| Crystal | Symmetry | Case | Theory | Result |
|---|---|---|---|---|
| InPb2Sn2 | I4/mmm | - | PBEsol | ωln 5.1 meV; London magnetic penetration depth of the defect-free crystal 35 nm; coherence length ξ of the defect-free superconductor 96 nm; relative spread of the superconducting gap Δk across the Fermi surface 36 %; λ⟨ω²⟩ 60 meV² |
| SrBiI | P4/nmm | - | rev-vdW-DF2 | calculated density 6.67 g cm⁻³; formation energy with respect to competing phases -34 meV per atom; density of states at the Fermi level 0.22 per eV per atom |
| lithium hexafluoroantimonate | R-3, #148 | - | r2SCAN | calculated density 3.96 g cm⁻³; formation energy with respect to competing phases -151 meV per atom; E_coh per atom 3.92 eV atom⁻¹ |
| Ni3S8 | R-3, #148 | - | r2SCAN | calculated density 4.03 g cm⁻³; formation energy with respect to competing phases 55 meV per atom; E_coh per atom 3.71 eV atom⁻¹; density of states at the Fermi level 0.32 per eV per atom |
| InTeBr | P2_1/c, #14 | - | r2SCAN, of the electrons alone, at long wavelengths | optical anisotropy Δn 0.393; refractive index 2.412 |
| Ba2As | R-3m, #166 | - | r2SCAN+rVV10 | maximum on-site magnetic moment 0.05 μB; magnetization 0.07 T; Fermi-level spin polarization magnitude 45 % |
| Tl2ZnAlTe5 | Imm2, #44 | - | r2SCAN+rVV10 | heat of formation -0.35 eV atom⁻¹ |
| KRhTe2 | R-3m, #166 | - | HSE06 | calculated min. direct gap 1.36 eV |
| Sc2SnC | P63/mmc | - | phonons alone in PBEsol, at 300 K | electron mean free path at room temperature 6.9 nm |
| KBa2WO5(OH) | P1, #1 | - | r2SCAN | calculated bandgap 3.89 eV |
| Ba4Pt | Im-3m, #229 | - | r2SCAN | calculated density 5.43 g cm⁻³; formation energy with respect to competing phases 174 meV per atom; E_coh per atom 3.06 eV atom⁻¹; density of states at the Fermi level 0.55 per eV per atom |
| BiPtNbO5 | Pm, #6 | - | r2SCAN+rVV10 | dimensionless Fröhlich parameter α (holes) 2.59; hole Fröhlich polaron binding energy E_pol 145.2 meV; average LO phonon energy 53 meV; static dielectric constant ε0 in the Fröhlich polaron model 23.7 |
| MoSeS | P-6m2 | temperature: 300, bands: hse06, carriers: holes, doping: 19 | strained cells' levels (r2SCAN, without spin-orbit coupling) | hole deformation potential 4.2 eV |
| filled skutterudite BaFe4As12 | - | - | r2SCAN | net magnetic moment μ 0.11 μB per atom |
| ZrNiIr2 | P4/mmm, #123 | - | r2SCAN | net magnetic moment μ 0.00 μB per atom |
| BaCa6O7 | Immm, #71 | - | a calculation of effective masses (r2SCAN on HSE06's structure, without spin-orbit coupling) | average hole effective mass (r2SCAN) 0.78 mₑ; electron DOS mass 1.44 mₑ; minimum directional electron effective mass 0.41 mₑ; electron effective mass in the heaviest direction 9.91 mₑ; energy of the next band above the CBM at the same k-point, relative to the CBM 0.44 eV; hole density-of-states effective mass 4.16 mₑ |
| Mg3ZnO4 | I4/mmm | start: r²SCAN | GW (G0W0 from r2SCAN) | calculated bandgap 5.34 eV |
| ordered In0.5Al0.5F2 | C2/c, #15 | - | HSE06 | calculated bandgap 3.08 eV |
| ZnInAsTe | R3m | - | r2SCAN+rVV10 | calculated density 5.64 g cm⁻³; E_coh per atom 2.91 eV atom⁻¹ |
| Eu3MgSi2O8 | C2/c, #15 | - | r2SCAN, Reuss's bound at 300 K | Reuss bulk modulus KR at room temperature (r2SCAN) 104.5 GPa |
| Mg5SiSb2 | R-3m, #166 | - | r2SCAN+rVV10 | heat of formation -0.38 eV atom⁻¹ |
| RuBeSi | I4mm, #107 | - | r2SCAN | V/N 11.1 Å³/atom |
| CaScTcH6 | F-43m, #216 | - | PBEsol, fully quasi-harmonic | mean linear thermal expansion coefficient at room temperature (full QHA, PBEsol) 30.4 ppm/K |
| ThCr2Si2-type LaNi2As2 | - | - | r2SCAN | root mean square Fermi velocity 4.94 10⁵ m/s |